DFT results

VIr3 (Pm-3m), Fe substituting for Ir, 4.17% Fe by DFT-PBEsol → density of states within about 0.4 eV of the Fermi level 0.679 states/eV per atom
Ta5Nb2MoC8 (C2/m), Bi substituting for Ta (site 1 of 4), 1 in 10 by DFT-r2SCAN → lattice constant a 11.00 Å, lattice constant b 6.360 Å, lattice constant c 6.362 Å, mean distance from the doped site to its 6 nearest neighbours 2.356 Å, change in volume per atom 2.865 %
Ni3Ge (I4/mmm), (100) facet, 3.6 Å film by DFT-r2SCAN (remark: doubtful) → density of states within about 0.2 eV of the Fermi level 1.090 states/eV per atom
Pb3Sn2S2Se3 (R3m), (11-20) facet, 4.2 Å film by DFT-HSE06 → computed band gap 1.9 eV
Cd5S3Te2 (Imm2), (100) surface, 6.5 Å film by DFT-r2SCAN → electron affinity 3.8 eV
V2AuS4 (Imm2), neutral Au-on-S antisite (3-fold site), 35-atom cell by DFT-PBEsol → density of states within about 0.4 eV of the Fermi level 0.526 states/eV per atom
InGa2AlP4 (P3m1), (11-20) facet, 9.8 Å film by HISS → computed band gap 2.5 eV
Ba2SrWO6 (C2/m), (010) surface, 12.0 Å film by DFT-r2SCAN → surface energy 0.9 J/m²
CaY2As2 (P4/mbm), (100) surface, 11.6 Å film by r²SCAN+D3(BJ) → surface energy 1.6 J/m²
gillardite (H6Cu3NiO6Cl2), neutral H_i, 36-atom cell by DFT-PBEsol (remark: doubtful: the cells may be in different spin or electronic states, so their differences needn't come from the stated change) → net spin moment of the cell 6.207 μB
Sr2PtPd3Ga4 (P-4m2), neutral V_Ga (site 3 of 3), 30-atom cell, from the pure elements by DFT-PBEsol → defect formation energy 1.8 eV
ZrPdIn5 (P4/mmm), Pt_Pd, 1 in 4 by DFT-r2SCAN → substitution energy -0.1 eV